r2SCAN+rVV10 predicts that AgBa2InTe5 in Cmc2_1, #36 has an electron band mass of 0.54 mₑ.
HSE06 gives C6H12Ga4O18P6 in P-1, #2 a computed E_gap of 6.71 eV.
r2SCAN gives Au8Bi3La in R3m, #160 a CIELAB lightness of 82, a CIELAB a* (+ red, − green) of 0.00, a b* of 2 and a metric chroma C*_ab of 2.
r2SCAN gives AlMgPd2 in P4/mmm, #123 an ε_2^inter(3 eV) of 6.0 and an ε_2^inter(5 eV) of 5.6.